With r2SCAN+D3(BJ), we obtain for an atomically thin sheet of ordered WS$_{1.5}$Te$_{0.5}$ (space group No. 10) (3 layers thick) an electron effective mass m* of 0.55 m_0.
With HLE17, we obtain for the (10-11) surface of HfCu2 (space group P6/mmm) (15.6 Å film) a work function φ of 4.5 eV.
With HSEsol, we obtain for TaNb4CN4 (space group I4mm) a near-Fermi-level density of states (DOS, window half-width ≈ 0.2 eV) of 0.325 states/eV per atom.
With r2SCAN+rVV10, we obtain for a (101)-oriented Co$_3$Pt$_2$Al surface (space group No. 123) (slab thickness = 10.4 Å) a work function φ of 4.7 eV.